First-principles data

(558)[11̄0] symmetric tilt CSL boundary (Σ = 57) in BCC Nb | RPBE (remark: not checked against measurements; may depend on the cell's size) | work of separation 3.67 J m⁻²
the fcc Cu(001) / 3.5 O atoms per nm² / fcc Cu(001) junction, listed from the bottom up, close-packed rows parallel | GGA-PBEsol (remark: the same calculation in r2SCAN missed its lab check; an idealized interface) | separation energy per unit area at the weakest plane 2.66 J m⁻²
fluorite CoSi₂(111)/CoSi₂(111) interface (Si termination on both sides) with 8.2 × 10¹⁴ Cl atoms/cm², aligned leads with parallel close-packed rows, layers given bottom to top | RPBE (remark: the same calculation in r2SCAN missed its lab check; an idealized interface; a small or negative work is unsure; a lower structure may exist) | separation energy per unit area at the weakest plane -0.06 J m⁻²
Ru (hcp) bicrystal with a (303̄1) symmetric tilt boundary, rotation axis [12̄10] | r²SCAN (remark: not checked against measurements; a lower structure may exist; may depend on the cell's size) | work of separation 4.86 J m⁻²